crystal	theory	remark	shortest bond from adsorbate Br to surface Ta [Å]	longest Ta-Br bond length within the adsorbate [Å]	Ta-N bond length within the adsorbate [Å]	N-H bond length within the adsorbate [Å]
adsorbed Ta(NH2)Br5 species on the N-terminated (10-11) facet of ε-phase TaN	rev-vdW-DF2	some starts fell apart, so it may be short-lived	2.66	3.10	1.94	1.02